Simulation summary

## bare α-Al2O3(0001), surface Al atom (bonded to 3 O, and to N of the adsorbate; 0.4 Å above the adsorbate-free surface's top heavy atom) beside reacted trisilylamine (split into H8NSi3 (on Al and O) and H (on Al)), coverage 0.73 per nm²
HSE06 ΔSCF on r2SCAN+rVV10 geometries results
remark: its lab check passed, but had no case like this; other products may be lower
core-level Al 2p3/2 binding-energy shift (relative to the substrate's own line): -0.13 eV